{"formula": "1T-PtSe₂", "sg": "P3̄m1", "case": "under biaxial strain of -3% in the (0001) plane", "xc": "r2SCAN", "density of electronic states g(E) within roughly 0.2 eV on either side of the Fermi level [states/eV per atom]": 0.178, "Fermi velocity averaged over the Fermi surface [10⁵ m/s]": 4.186}